crystal & symmetry & case & experiment & theory & refractive index at 589 nm including excitonic effects \\
\hline
Ca$_2$GeO$_4$ & Fddd, #70 & constrained to the Sr$_2$GeO$_4$ lattice & - & HSE06+BSE & 1.846 \\
Al$_2$InN$_3$ & I$\bar{4}$m2, #119 & uniaxially strained by +1.5% along [110] & - & HSE06+BSE & 2.487 \\
NaCsS & P6$_3$/mmc, #194 & - & - & HSE06+BSE & 2.294 \\
ordered Sn$_{0.5}$Si$_{0.5}$O$_2$ & Cmmm, #65 & - & - & HSE06+BSE & 1.950 \\
TlCaSeCl & R3m, #160 & constrained to the CaTlSeBr lattice & - & HSE06+BSE & 2.526 \\
Ga$_2$LuN$_3$ & Imm2, #44 & - & - & HSE06+BSE & 2.582 \\
Ac$_2$O$_3$ & P$\bar{3}$m1, #164 & - & - & HSE06+BSE & 2.199 \\
AlN & P4$_2$/mnm, #136 & -1% isotropic strain within the (110) plane & unstrained AlN (P63mc): refractive index = 2.15 (infrared) & HSE06+BSE & 2.155 \\